Crystal, Case, Method, Remark, Shortest adsorbate–surface Ti–N distance [angstrom], Shortest adsorbate–surface O–Si distance [angstrom], Largest-magnitude change in Ti-O bond length on adsorption (signed) [angstrom], Largest-magnitude change in C-O bond length on adsorption (signed) [angstrom], Largest-magnitude change in C-H bond length on adsorption (signed) [angstrom]
Ti(OiPr)4 adsorbed on bare β-Si3N4(0001), associative (non-dissociative) adsorption at 0.67 nm⁻², r2SCAN+rVV10, "the surface is metastable, as it has a lower form", 2.00, 1.68, 0.272, 0.083, 0.037